Ba5CAs2 (space group #4) / DFT-r2SCAN (remark: the magnetic order is undecided) / max. atomic moment: 0.11 μB / magnetic polarization J: 0.03 T